Calculated properties

formula & space group & case & functional & remark & result \\
\hline
SbNO & Cc, No. 9 & - & DSH & - & theoretical Eg 4.08 eV \\
Hf2Se4IBr3 & P1, No. 1 & - & BEEF-vdW & - & ΔE_mix vs. C2/m HfSe2I2 and C2/m HfSe2Br2 4.362 meV per atom \\
YAlF6 & Fm-3m & on the lattice of YGaF6 & r2SCAN meta-GGA & - & lowest optical phonon frequency at Γ (imaginary shown as negative) 81.73 1/cm; direction-averaged optical dielectric constant 1.871; mean long-wavelength refractive index 1.368; birefringence n∥ − n⊥ relative to the optic axis 0.000 \\
In3Ga2N4As & R3m & - & HSE06 hybrid DFT & - & lowest optical phonon frequency at Γ (imaginary shown as negative) 45.81 1/cm \\
Zr3C2As & P63/mmc, No. 194 & - & PET-OMat-S (machine-learned potential) & - & elastic modulus C44 134.9 GPa; Hill-averaged Poisson ratio 0.239; polycrystalline longitudinal sound velocity 6.891 km/s; shear sound speed (polycrystalline) 4.037 km/s; Debye temperature derived from elastic moduli 536.8 K \\
In3GaN4 & I-42m, No. 121 & +3% biaxial (001) strain at constant perpendicular cell length & B3LYP & - & theoretical Eg 0.98 eV \\
HgMn3STe3 & Amm2, No. 38 & - & HSEsol & not the ground state & net spin moment 1.87 Bohr magnetons per atom \\
WAlO4 & Cmmm, No. 65 & +1% (001) biaxial strain & HSE06 hybrid DFT & - & electronic density of states near the Fermi level (within about 0.2 eV) 0.056 states/eV per atom; strain-induced change in total energy 3.266 meV per atom; mean in-plane stress (negative in compression) 5.273 GPa \\
K3Cd2Cl7 & I4/mmm, No. 139 & - & HSE06 hybrid DFT & - & theoretical direct gap Eg,dir 4.384 eV \\
La2Ir3Ga & R-3m & - & HISS & - & theoretical Eg 0.00 eV \\
HfGe & Fm-3m, No. 225 & - & DFT (PBEsol) & - & highest Gamma-point phonon wavenumber of the calculated cell 228.1 1/cm; Hill-averaged Poisson ratio 0.335; polycrystalline longitudinal sound velocity 4.189 km/s; shear sound speed (polycrystalline) 2.088 km/s; Debye temperature derived from elastic moduli 260.1 K \\
HgPtCl6 & C2/m, No. 12 & - & rVV10 & - & K0 25 GPa \\